Relaxed structures from a DFT study of Hf(cyclo[CCHCHCHCH])(CH3)2Cp adsorbed on Si-terminated HfSi(210) (axes b < c < a)

They can include metastable forms and reference structures, such as a clean host or a free molecule. Learned potentials proposed many of the starting structures, and made any amorphous part.

A slab (C12H15Hf49Si48), relaxed in rev-vdW-DF2 with the first 40 atoms held:
124
Lattice="14.6273 0 0 -0.3528 14.6231 0 0 0 25" pbc="T T F"
Si 0.354 1.42 6
Si 6.852 2.216 6
Si 11.236 5.076 6
Si 3.107 5.872 6
Si 7.491 8.732 6
Si 13.99 9.527 6
Si 3.746 12.387 6
Si 10.244 13.183 6
Hf 12.425 0.544 6.156
Hf 2.293 3.295 6.156
Hf 8.68 4.2 6.156
Hf 13.176 6.951 6.156
Hf 4.935 7.856 6.156
Hf 9.431 10.607 6.156
Hf 1.19 11.512 6.156
Hf 5.686 14.262 6.156
Hf 9.094 0.878 6.669
Hf 13.59 3.629 6.669
Hf 5.349 4.534 6.669
Hf 9.845 7.285 6.669
Hf 1.604 8.19 6.669
Hf 6.1 10.94 6.669
Hf 12.486 11.846 6.669
Hf 2.355 14.596 6.669
Si 4.535 1.957 6.825
Si 11.034 2.753 6.825
Si 0.79 5.613 6.825
Si 7.289 6.409 6.825
Si 11.673 9.269 6.825
Si 3.543 10.065 6.825
Si 7.928 12.925 6.825
Si -0.201 13.721 6.825
Si 4.901 0.217 8.543
Si 9.285 3.077 8.543
Si 1.156 3.873 8.543
Si 5.54 6.732 8.543
Si 12.038 7.528 8.543
Si 1.795 10.388 8.543
Si 8.293 11.184 8.543
Si 12.677 14.044 8.543
Hf 0.36 1.285 8.733
Hf 11.226 4.942 8.748
Hf 6.722 2.207 8.759
Hf 2.964 5.863 8.775
Hf 7.49 8.602 8.751
Hf 13.868 9.509 8.775
Hf 3.734 12.26 8.765
Hf 10.112 13.178 8.767
Hf 11.642 1.623 9.217
Hf 3.374 2.559 9.248
Hf 7.915 5.282 9.232
Hf 14.28 6.214 9.248
Hf 4.17 8.932 9.242
Hf 10.53 9.871 9.24
Hf 0.427 12.596 9.244
Hf 6.779 13.528 9.243
Si 13.497 3.594 9.322
Si 9.764 7.254 9.343
Si 6.016 10.908 9.346
Si 12.453 11.757 9.349
Si 9.047 0.799 9.361
Si 5.32 4.447 9.361
Si 1.584 8.097 9.43
Si 2.269 14.567 9.421
Hf 4.885 0.17 11.165
Si 13.751 1.905 11.152
Hf 9.305 3.003 11.184
Hf 1.019 3.864 11.2
Si 3.62 4.733 11.231
Hf 5.538 6.656 11.187
Hf 11.965 7.544 11.182
Hf 1.817 10.322 11.194
Hf 8.217 11.197 11.184
Hf 12.683 13.939 11.182
Si 10.105 5.602 11.342
Si 6.355 9.244 11.341
Si 7.398 1.11 11.396
Si -0.073 8.386 11.389
Si 10.782 12.05 11.372
Si 2.616 12.913 11.383
Hf 12.357 4.248 11.588
Hf 8.651 7.936 11.612
Hf 13.154 10.651 11.624
Hf 4.899 11.575 11.622
Hf 9.41 14.306 11.627
Hf 6.046 3.406 11.691
Hf 1.466 0.672 11.878
Hf 2.299 6.912 11.885
Si 11.511 1.653 12.044
Si 3.617 2.391 11.968
Si 7.811 5.37 12
Si 14.251 6.051 12.039
Si 4.052 8.994 12.02
Si 0.291 12.592 12.04
Si 10.57 9.727 12.062
Si 6.828 13.379 12.066
H 0.53 3.477 13.316
C 1.011 2.47 13.401
C 2.445 2.233 13.55
H 6.753 3.478 13.796
H 2.668 7.759 13.888
C 0.299 1.378 13.989
Hf 3.461 4.426 14.003
C 2.547 0.915 14.149
H 13.851 1.322 14.136
C 2.514 6.695 14.227
H 3.479 0.379 14.323
C 1.258 0.42 14.421
C 5.853 3.785 14.376
H 6.171 6.006 14.493
H 1.495 6.632 14.633
C 5.691 5.114 14.892
H 0.678 14.09 14.894
H 5.073 1.824 15.117
H 0.812 4.585 15.101
H 3.196 6.707 15.094
C 5.12 2.903 15.229
C 1.769 4.286 15.565
H 1.623 3.281 15.995
C 4.85 5.036 16.024
C 4.493 3.673 16.226
H 1.938 4.982 16.404
H 4.523 5.871 16.638
H 3.838 3.296 17.005

A slab (C12H15Hf49Si48), relaxed in rev-vdW-DF2 with the first 40 atoms held:
124
Lattice="14.6273 0 0 -0.3528 14.6231 0 0 0 25" pbc="T T F"
Si 0.354 1.42 6
Si 6.852 2.216 6
Si 11.236 5.076 6
Si 3.107 5.872 6
Si 7.491 8.732 6
Si 13.99 9.527 6
Si 3.746 12.387 6
Si 10.244 13.183 6
Hf 12.425 0.544 6.156
Hf 2.293 3.295 6.156
Hf 8.68 4.2 6.156
Hf 13.176 6.951 6.156
Hf 4.935 7.856 6.156
Hf 9.431 10.607 6.156
Hf 1.19 11.512 6.156
Hf 5.686 14.262 6.156
Hf 9.094 0.878 6.669
Hf 13.59 3.629 6.669
Hf 5.349 4.534 6.669
Hf 9.845 7.285 6.669
Hf 1.604 8.19 6.669
Hf 6.1 10.94 6.669
Hf 12.486 11.846 6.669
Hf 2.355 14.596 6.669
Si 4.535 1.957 6.825
Si 11.034 2.753 6.825
Si 0.79 5.613 6.825
Si 7.289 6.409 6.825
Si 11.673 9.269 6.825
Si 3.543 10.065 6.825
Si 7.928 12.925 6.825
Si -0.201 13.721 6.825
Si 4.901 0.217 8.543
Si 9.285 3.077 8.543
Si 1.156 3.873 8.543
Si 5.54 6.732 8.543
Si 12.038 7.528 8.543
Si 1.795 10.388 8.543
Si 8.293 11.184 8.543
Si 12.677 14.044 8.543
Hf 6.722 2.207 8.736
Hf 0.361 1.286 8.759
Hf 11.238 4.938 8.758
Hf 2.979 5.861 8.754
Hf 7.488 8.599 8.754
Hf 13.856 9.516 8.752
Hf 3.744 12.257 8.77
Hf 10.111 13.168 8.759
Hf 11.661 1.625 9.248
Hf 7.916 5.274 9.232
Hf 14.27 6.21 9.237
Hf 4.172 8.93 9.243
Hf 10.527 9.865 9.241
Hf 0.427 12.591 9.224
Hf 6.784 13.511 9.229
Si 9.072 0.785 9.336
Hf 3.41 2.551 9.291
Si 13.511 3.583 9.347
Si 9.763 7.244 9.344
Si 1.567 8.101 9.341
Si 12.451 11.755 9.346
Si 5.338 4.441 9.407
Si 6.016 10.897 9.354
Si 2.267 14.556 9.409
Hf 4.827 0.218 11.231
Si 7.444 1.04 11.193
Hf 9.318 2.987 11.184
Hf 1.053 3.902 11.183
Hf 5.552 6.667 11.19
Hf 11.95 7.531 11.184
Hf 1.815 10.293 11.178
Hf 8.207 11.189 11.183
Hf 12.675 13.94 11.174
Si 13.828 1.918 11.315
Si 3.635 4.793 11.25
Si -0.103 8.39 11.35
Si 10.095 5.582 11.362
Si 6.346 9.243 11.368
Si 10.775 12.035 11.366
Si 2.605 12.887 11.386
Hf 12.378 4.249 11.614
Hf 2.253 7.006 11.61
Hf 8.632 7.904 11.616
Hf 13.118 10.618 11.616
Hf 4.895 11.574 11.63
Hf 9.417 14.29 11.61
Hf 1.451 0.574 11.807
Hf 6.019 3.268 11.872
Si 7.786 5.338 11.995
Si 0.267 12.522 11.975
Si 6.836 13.377 12.041
Si 11.513 1.639 12.07
Si 3.269 2.466 12.051
Si 14.289 6.069 12.053
Si 4.036 8.952 12.066
Si 10.545 9.708 12.059
H 5.291 0.598 13.577
C 5.505 1.681 13.614
C 4.48 2.734 13.646
H 0.184 14.304 13.624
C 6.732 2.225 14.089
C 5.18 3.932 14.08
C 0.763 0.608 14.223
H 7.662 1.679 14.234
H 4.735 4.915 14.206
H 14.404 1.063 14.389
C 6.517 3.596 14.379
H -0.012 4.012 14.515
H 2.378 5.214 14.5
Hf 2.461 2.042 14.64
H 7.267 4.28 14.77
H 1.078 0.129 15.177
C 0.795 3.819 15.222
C 2.062 4.457 15.216
H 3.503 14.319 15.192
C 3.586 0.537 15.86
H 4.526 0.95 16.266
C 0.783 2.884 16.29
C 2.832 3.919 16.28
H 3.856 4.184 16.528
H -0.046 2.235 16.559
H 3.028 0.107 16.708
C 2.042 2.946 16.944
H 2.349 2.354 17.802

A slab (C12H15Hf49Si48), relaxed in rev-vdW-DF2 with the first 40 atoms held:
124
Lattice="14.6273 0 0 -0.3528 14.6231 0 0 0 25" pbc="T T F"
Si 0.354 1.42 6
Si 6.852 2.216 6
Si 11.236 5.076 6
Si 3.107 5.872 6
Si 7.491 8.732 6
Si 13.99 9.527 6
Si 3.746 12.387 6
Si 10.244 13.183 6
Hf 12.425 0.544 6.156
Hf 2.293 3.295 6.156
Hf 8.68 4.2 6.156
Hf 13.176 6.951 6.156
Hf 4.935 7.856 6.156
Hf 9.431 10.607 6.156
Hf 1.19 11.512 6.156
Hf 5.686 14.262 6.156
Hf 9.094 0.878 6.669
Hf 13.59 3.629 6.669
Hf 5.349 4.534 6.669
Hf 9.845 7.285 6.669
Hf 1.604 8.19 6.669
Hf 6.1 10.94 6.669
Hf 12.486 11.846 6.669
Hf 2.355 14.596 6.669
Si 4.535 1.957 6.825
Si 11.034 2.753 6.825
Si 0.79 5.613 6.825
Si 7.289 6.409 6.825
Si 11.673 9.269 6.825
Si 3.543 10.065 6.825
Si 7.928 12.925 6.825
Si -0.201 13.721 6.825
Si 4.901 0.217 8.543
Si 9.285 3.077 8.543
Si 1.156 3.873 8.543
Si 5.54 6.732 8.543
Si 12.038 7.528 8.543
Si 1.795 10.388 8.543
Si 8.293 11.184 8.543
Si 12.677 14.044 8.543
Hf 11.232 4.945 8.735
Hf 10.11 13.19 8.75
Hf 0.347 1.292 8.759
Hf 6.722 2.211 8.769
Hf 2.975 5.865 8.754
Hf 7.479 8.598 8.758
Hf 13.852 9.525 8.758
Hf 3.738 12.254 8.754
Hf 3.385 2.557 9.243
Hf 7.902 5.28 9.227
Hf 14.269 6.212 9.234
Hf 4.167 8.934 9.241
Hf 10.531 9.866 9.243
Hf 0.423 12.588 9.24
Hf 6.783 13.524 9.234
Hf 11.65 1.643 9.298
Si 9.751 7.26 9.333
Si 1.566 8.107 9.344
Si 6.009 10.902 9.347
Si 12.448 11.763 9.343
Si 2.267 14.558 9.347
Si 9.054 0.79 9.407
Si 13.499 3.611 9.405
Si 5.307 4.449 9.353
Hf 4.81 0.233 11.181
Hf 9.284 3.008 11.227
Hf 1.09 3.881 11.191
Si 10.049 5.645 11.181
Hf 5.546 6.648 11.182
Hf 11.95 7.561 11.183
Hf 1.8 10.302 11.184
Hf 8.188 11.179 11.17
Hf 12.707 13.944 11.188
Si 13.883 1.92 11.263
Si 10.783 12.029 11.259
Si 7.384 1.082 11.38
Si 3.647 4.739 11.367
Si -0.102 8.4 11.362
Si 6.331 9.237 11.366
Si 2.597 12.895 11.354
Hf 1.506 0.594 11.622
Hf 6.015 3.343 11.627
Hf 2.257 6.994 11.616
Hf 8.619 7.933 11.607
Hf 13.138 10.648 11.616
Hf 4.865 11.552 11.619
Hf 9.372 14.24 11.803
Hf 12.325 4.267 11.863
Si 7.763 5.333 12.041
Si 14.34 6.086 11.999
Si 6.742 13.366 12.02
Si 11.55 1.49 12.061
Si 3.416 2.42 12.065
Si 4.012 8.954 12.059
Si 10.548 9.721 12.063
Si 0.281 12.603 12.059
H 9.483 12.691 13.381
H 9.619 3.618 13.489
C 11.729 2.732 13.612
C 10.71 3.791 13.552
C 12.932 3.38 14.104
C 11.283 4.997 14.057
H 10.767 5.944 14.196
C 9.46 13.496 14.168
H 13.891 2.89 14.256
C 12.637 4.728 14.391
H 12.935 14.139 14.39
Hf 10.826 0.845 14.662
H 8.531 13.305 14.717
H 13.336 5.453 14.803
H 10.304 13.155 14.823
C 12.809 0.004 15.261
H 8.547 2.981 15.329
H 13.48 0.823 15.579
H 7.897 0.442 15.877
C 9.161 2.278 15.889
H 12.443 13.892 16.082
C 8.81 0.941 16.19
H 10.982 3.479 16.409
C 10.436 2.541 16.465
C 9.866 0.37 16.948
C 10.866 1.361 17.124
H 9.556 13.971 17.316
H 11.804 1.233 17.656

A slab (C12H15Hf49Si48), relaxed in rev-vdW-DF2 with the first 40 atoms held:
124
Lattice="14.6273 0 0 -0.3528 14.6231 0 0 0 25" pbc="T T F"
Si 0.354 1.42 6
Si 6.852 2.216 6
Si 11.236 5.076 6
Si 3.107 5.872 6
Si 7.491 8.732 6
Si 13.99 9.527 6
Si 3.746 12.387 6
Si 10.244 13.183 6
Hf 12.425 0.544 6.156
Hf 2.293 3.295 6.156
Hf 8.68 4.2 6.156
Hf 13.176 6.951 6.156
Hf 4.935 7.856 6.156
Hf 9.431 10.607 6.156
Hf 1.19 11.512 6.156
Hf 5.686 14.262 6.156
Hf 9.094 0.878 6.669
Hf 13.59 3.629 6.669
Hf 5.349 4.534 6.669
Hf 9.845 7.285 6.669
Hf 1.604 8.19 6.669
Hf 6.1 10.94 6.669
Hf 12.486 11.846 6.669
Hf 2.355 14.596 6.669
Si 4.535 1.957 6.825
Si 11.034 2.753 6.825
Si 0.79 5.613 6.825
Si 7.289 6.409 6.825
Si 11.673 9.269 6.825
Si 3.543 10.065 6.825
Si 7.928 12.925 6.825
Si -0.201 13.721 6.825
Si 4.901 0.217 8.543
Si 9.285 3.077 8.543
Si 1.156 3.873 8.543
Si 5.54 6.732 8.543
Si 12.038 7.528 8.543
Si 1.795 10.388 8.543
Si 8.293 11.184 8.543
Si 12.677 14.044 8.543
Hf 2.972 5.875 8.732
Hf 3.743 12.262 8.748
Hf 0.347 1.289 8.762
Hf 6.716 2.208 8.754
Hf 11.226 4.95 8.766
Hf 7.48 8.589 8.775
Hf 13.871 9.503 8.778
Hf 10.112 13.179 8.757
Hf 11.656 1.626 9.243
Hf 3.393 2.544 9.212
Hf 14.278 6.212 9.24
Hf 4.177 8.923 9.2
Hf 10.525 9.867 9.23
Hf 0.424 12.591 9.241
Hf 6.783 13.52 9.247
Si 13.501 3.587 9.345
Si 5.318 4.451 9.332
Hf 7.919 5.297 9.257
Si 6.018 10.902 9.339
Si 12.455 11.757 9.346
Si 9.056 0.795 9.351
Si 9.757 7.263 9.419
Si 2.269 14.556 9.353
Si 1.594 8.1 9.464
Hf 4.818 0.232 11.182
Hf 9.297 2.987 11.18
Hf 1.046 3.862 11.168
Si 3.619 4.657 11.15
Hf 11.989 7.543 11.181
Hf 1.752 10.368 11.173
Hf 8.21 11.198 11.187
Hf 12.683 13.963 11.184
Si 10.108 5.584 11.339
Hf 5.5 6.626 11.286
Si 7.388 1.084 11.364
Si 13.824 1.924 11.367
Si -0.062 8.402 11.425
Si 6.347 9.244 11.411
Si 10.779 12.055 11.354
Si 2.595 12.92 11.366
Hf 1.481 0.614 11.62
Hf 5.985 3.324 11.603
Hf 12.387 4.26 11.62
Hf 13.149 10.657 11.625
Hf 4.909 11.622 11.588
Hf 9.401 14.313 11.623
Si 3.98 9.157 11.835
Hf 8.599 7.865 11.885
Si 3.411 2.4 12.029
Si 7.755 5.244 12.011
Si 14.289 6.076 12.037
Hf 2.413 6.945 12.025
Si 10.573 9.747 12.008
Si 11.508 1.651 12.067
Si 0.273 12.635 12.066
Si 6.832 13.392 12.07
C 4.338 6.655 13.589
H 3.628 4.516 13.761
C 3.406 5.573 13.877
H 9.752 7.513 13.876
C 3.592 7.833 14.038
C 8.716 7.785 14.207
H 4.021 8.819 14.193
Hf 6.64 6.517 14.308
H 5.854 3.365 14.423
C 2.192 6.061 14.395
H 8.715 8.867 14.416
C 2.293 7.48 14.475
H 8.501 3.901 14.69
H 1.336 5.462 14.699
H 6.123 9.249 14.744
H 1.533 8.161 14.855
C 6.302 4.13 15.065
C 7.693 4.388 15.228
H 8.681 7.312 15.204
C 6.204 8.418 15.473
C 5.593 4.949 15.985
H 4.515 4.986 16.113
H 5.269 8.383 16.055
C 7.834 5.364 16.244
H 7.011 8.69 16.173
H 8.776 5.752 16.624
C 6.538 5.722 16.704
H 6.311 6.447 17.479
